{"formula": "InGaZnO4", "sg": "P2/m", "case": "interstitial Ga, Ga and Zn ordered in rows, charge +2, spin 1/2, about Cs symmetry, nucleus: O with 1 Zn at 2.04 Å and 3 In at 2.10 to 2.16 Å, 2.1 Å from the atom with the most spin, mean of 2 alike", "xc": "PBEsol on HSE06 geometries", "remark": "this charge is never the stable one; the sign means little, as η is near 1", "quadrupole coupling eQVzz/h of ¹⁷O [MHz]": -1.78}